Simulation summary

Within r2SCAN on HSE06 geometries, the Ti–La complex (Ti_Zr–La_Zr) in baddeleyite (zirconium oxide) (charge 0, spin 1/2, about C1 symmetry) (remark: a lower, rearranged state exists) is found to have a net spin on all the La atoms of 0.01 electrons, a net spin on all the O atoms of 1.03 electrons, a net spin on all the Ti atoms of -0.01 electrons and a net spin on all the Zr atoms of -0.03 electrons.

The vacancy–Zr complex (V_O–Zr_La) in A-type lanthanum(III) oxide (charge +2, spin 1/2, on the O site with 4 La at a mean 2.39 Å, about C3v symmetry) was studied in r2SCAN on HSE06 geometries, where its net spin on all the La atoms equals 0.66 electrons, its net spin on all the O atoms equals 0.29 electrons and its net spin on all the Zr atoms equals 0.06 electrons.